rev-vdW-DF2 gives SiHOC(CH3)(CHC(CH3)(O))* on Si-terminated NiSi2(111) an internal O-Si bond length of the adsorbate of 1.65 Å and an internal Si-H bond length of the adsorbate of 1.49 Å. rev-vdW-DF2 predicts that SiCl2OC(CH3)(CHC(CH3)(O)) adsorbed on Ni/Si-terminated NiSi(111) (remark: the surface itself rearranges) has an internal O-Si bond length of the adsorbate of 1.67 Å and a r_max(Si–Cl), adsorbate-internal bonds of 2.12 Å. rev-vdW-DF2 predicts that SiH2OCH3(ads) on NbSi2(10-12) with Si termination (remark: the surface itself rearranges) has an internal O-Si bond length of the adsorbate of 1.86 Å and a r_max(Si–H), adsorbate-internal bonds of 1.63 Å. rev-vdW-DF2 gives SiHOC(CH3)(CHC(CH3)(O)) adsorbed on Mo(111) an internal O-Si bond length of the adsorbate of 1.87 Å and an internal Si-H bond length of the adsorbate of 1.67 Å. rev-vdW-DF2 predicts that SiI2OCH(CH2N(CH3)2)(CH3) on a δ-Ni2Si(100) surface with an outermost Ni layer (Miller indices for b < a < c) has an internal O-Si bond length of the adsorbate of 1.67 Å and a r_max(Si–I), adsorbate-internal bonds of 2.73 Å. rev-vdW-DF2 predicts that SiI2OC(CH3)(CHC(CH3)(O)) adsorbed on Si-terminated MnP-type RhSi(011) (axes b < a < c) has an internal O-Si bond length of the adsorbate of 1.66 Å and a r_max(Si–I), adsorbate-internal bonds of 2.86 Å. rev-vdW-DF2 gives SiHOC(CH3)(CHC(CH3)(O)) adsorbed on Si-terminated PtSi(011) (axes b < a < c) an internal O-Si bond length of the adsorbate of 1.67 Å and an internal Si-H bond length of the adsorbate of 1.49 Å. rev-vdW-DF2 gives SiCl3OC(CH3)(CHC(CH3)(O)) adsorbate on the Co/Si-terminated (110) surface of CoSi2 (remark: a lower, chelated state may have been missed) an internal O-Si bond length of the adsorbate of 1.62 Å and a r_max(Si–Cl), adsorbate-internal bonds of 2.07 Å.